* ZnTiF6 (zinc fluorotitanate) [No. 225]: DFT (r2SCAN) formation energy per atom -3.25 eV/atom
* Fe2CoNi8 [C2/m]: BEEF-vdW magnetization M 1.06 μ_B/atom
* Cd2Hg2S2SeTe [Amm2]: mBJ conduction-band effective mass 0.12 mₑ
* ZnPbSeTe [P3m1]: PBE0 calculated E_gap 1.75 eV